DFT results

We ran PET-OMAD-S (machine-learned potential) on the (010) surface of In2Ga (space group Fmmm) (4.8 Å film) (remark: doubtful) and found that its surface energy σ is 0.49 J m-2.

When B₆P₅N (space group No. 157) is calculated with GFN1-xTB (tight binding), the directionally averaged hole effective mass (harmonic mean) is 0.369 m_0, the shear modulus (VRH average) is 155.9 GPa, the Hill Young's modulus EH is 365.9 GPa, the frequency of the highest optical mode at Γ in the computed cell is 842.7 cm^-1, the energy of mixing ΔE_mix (reference states: BN and BP, both in space group P63mc) is 139.8 meV/atom and the Poisson's ratio (Hill) is 0.173.